{"compound": "Si(100)-(2×1), with one Cl on each dimer atom", "system": "etch step (*Si)SiCl3 + HCl(g) → *SiH + SiCl4(g) (HCl breaking the last Si-Si back bond; once the site has reacted with 2 Cl2; Ge in place of one of the site's Si neighbours), 1.18 nm² cell", "method": "r²SCAN+rVV10", "remark": "includes the strain of a crowded layer; other bonds change too", "ZPE(separated products) − ZPE(separated reactants) [eV]": 0.06}